{"compound": "TiSnTaS6", "space_group": "P3m1, No. 156", "method": "rVV10", "frequency of the lowest Γ-point optical mode (negative values denote imaginary frequencies) [1/cm]": 22.95}
{"compound": "InGaBi2", "space_group": "P-4m2, No. 115", "method": "r2SCAN", "remark": "metallic, and in good metals electrons carry most of the heat; the lattice part leaves out scattering by electrons, so may be too high", "frequency of the lowest Γ-point optical mode (negative values denote imaginary frequencies) [1/cm]": 28.14, "Tr(κL)/3 at 300 K [W/m·K]": 7.346, "lattice contribution to the thermal conductivity normal to the c axis at 300 K [W/m·K]": 7.408, "c-axis lattice thermal conductivity at 300 K [W/m·K]": 7.222, "average lattice thermal conductivity of the isotopically pure crystal at 300 K [W/m·K]": 7.366}
{"compound": "Zn4SSe3", "space_group": "Cm, No. 8", "system": "-0.5% biaxial strain in the (001) plane", "method": "PBEsol", "frequency of the lowest Γ-point optical mode (negative values denote imaginary frequencies) [1/cm]": 54.28, "one-third of the trace of the high-frequency dielectric tensor": 7.080, "long-wavelength index of refraction (isotropic average)": 2.661}
{"compound": "MoTaNb2W4", "space_group": "C2/m, No. 12", "method": "PET-OMat-S (machine-learned potential)", "frequency of the lowest Γ-point optical mode (negative values denote imaginary frequencies) [1/cm]": 136.5}
{"compound": "Y3PdCu2", "space_group": "P4/mmm", "method": "HSE12", "frequency of the lowest Γ-point optical mode (negative values denote imaginary frequencies) [1/cm]": 66.48}
{"compound": "InGa3P3Sb", "space_group": "R3m, No. 160", "system": "-0.5% biaxial strain in the (0001) plane", "method": "SevenNet-0 (machine-learned potential)", "frequency of the lowest Γ-point optical mode (negative values denote imaginary frequencies) [1/cm]": 36.93}
{"compound": "Rb4CsH5", "space_group": "R-3m, No. 166", "method": "r2SCAN", "frequency of the lowest Γ-point optical mode (negative values denote imaginary frequencies) [1/cm]": 29.59, "one-third of the trace of the high-frequency dielectric tensor": 2.697, "long-wavelength index of refraction (isotropic average)": 1.642, "linear birefringence (e-ray index minus o-ray index)": 0.000}
{"compound": "Cs2P2SO5", "space_group": "Imm2, No. 44", "system": "-2% biaxial strain in the (001) plane", "method": "PBEsol", "frequency of the lowest Γ-point optical mode (negative values denote imaginary frequencies) [1/cm]": -41.22, "one-third of the trace of the high-frequency dielectric tensor": 2.489, "long-wavelength index of refraction (isotropic average)": 1.578}
{"compound": "Ca2Sn3O8", "space_group": "C2/m, No. 12", "system": "-2% uniaxial strain along [010]", "method": "PBEsol", "frequency of the lowest Γ-point optical mode (negative values denote imaginary frequencies) [1/cm]": 115.5, "one-third of the trace of the high-frequency dielectric tensor": 3.741, "long-wavelength index of refraction (isotropic average)": 1.934}
{"compound": "ScAlN2", "space_group": "P4/nmm, No. 129", "system": "at 3 GPa", "method": "HSE06", "frequency of the lowest Γ-point optical mode (negative values denote imaginary frequencies) [1/cm]": 141.1}
{"compound": "W", "space_group": "Pm-3n", "system": "-1.5% biaxial strain in the (001) plane", "method": "HSE06", "frequency of the lowest Γ-point optical mode (negative values denote imaginary frequencies) [1/cm]": 100.2}
{"compound": "Sc2HfO5", "space_group": "C2/c, No. 15", "method": "r2SCAN", "frequency of the lowest Γ-point optical mode (negative values denote imaginary frequencies) [1/cm]": 111.0, "one-third of the trace of the high-frequency dielectric tensor": 4.259, "long-wavelength index of refraction (isotropic average)": 2.064}
{"compound": "LiSrP", "space_group": "P4/nmm, No. 129", "method": "HISS+SOC", "frequency of the lowest Γ-point optical mode (negative values denote imaginary frequencies) [1/cm]": 103.0}
{"compound": "TiAl2", "space_group": "Cmmm", "system": "-3% biaxial strain in the (100) plane", "method": "PBEsol", "frequency of the lowest Γ-point optical mode (negative values denote imaginary frequencies) [1/cm]": 215.6}
{"compound": "Ti5Cu3", "space_group": "Im-3m", "method": "PBEsol", "frequency of the lowest Γ-point optical mode (negative values denote imaginary frequencies) [1/cm]": -61.96}
{"compound": "InGaAl3P5", "space_group": "Imm2, No. 44", "method": "GFN1-xTB (tight binding)", "frequency of the lowest Γ-point optical mode (negative values denote imaginary frequencies) [1/cm]": 55.58}